hexagonal Ti₃SiC₂ (space group P6₃/mmc, No. 194), additional atom of niobium, on a Ti site, having kicked out the Ti atom
functional: r²SCAN
Bader charge of Nb: 1.41 e
magnetic moment of Nb: 0.02 μB
relaxation volume: 16.5 Å³
shortest Nb-C distance: 2.15 Å
shortest Nb-Si distance: 2.71 Å

single Nb atom inserted into an amorphous SiN:H network with 20 at.% H, charge state q = +1, lowest-energy site per supercell, averaged over supercells
functional: r²SCAN
remark: the glass is a bond-switching model
Bader charge of Nb: 2.00 e
net spin moment: 0.5 μB

an extra Nb atom in amorphous Ti35Al15N50, relaxed from the largest voids, mean over sites
functional: r²SCAN
remark: a learned potential made the glass
Bader charge of Nb (at the easiest hop's saddle): 1.41 e
Bader volume of Nb (at the easiest hop's saddle): 14.6 Å³
magnetic moment of Nb (at the easiest hop's saddle): 0.1 μB
distance from Nb to its nearest atom (at the easiest hop's saddle): 2.08 Å

non-crystalline SiO₂ carrying 4.1 OH per nm² of surface, Nb atom (in F3Nb; bonded to 3 F, and to 3 O of the surface) of the adsorbed product of the step O-H* + O-NbF4* → (O)2NbF3* + HF (earlier: NbF5 monomer binds at O-H and loses F as HF), at a coverage of 0.69/nm²
functional: r2SCAN on r2SCAN+rVV10 geometries
remark: one small patch, and a learned potential made the glass; the surface is metastable, as it has a lower form; the product may have lower forms
Bader charge of Nb (ground state): 2.98 e